Calculated properties

compound & space group & method & electron effective mass [electron masses] \\
\hline
SrGe(AsO$_{4}$)$_{2}$ & #12 & r2SCAN & 0.47 \\
Rb$_{4}$Cu$_{2}$BiAs & #38 & r2SCAN+rVV10 & 0.29 \\
Na2CaZn2Se4 & C2/m & r2SCAN+rVV10 & 0.23 \\
K$_{2}$RhO$_{3}$ & #193 & r2SCAN & 13.00 \\
Ca2HfO4 & Pbam & r2SCAN & 0.72 \\
NaNd2RuO6 & P21/c & r2SCAN & 4.40 \\
Tl$_{3}$CaMn$_{2}$Cl$_{9}$ & #164 & r2SCAN+U+rVV10 & 0.47 \\
Cu2U3S7 & P63 & r2SCAN & 6.40 \\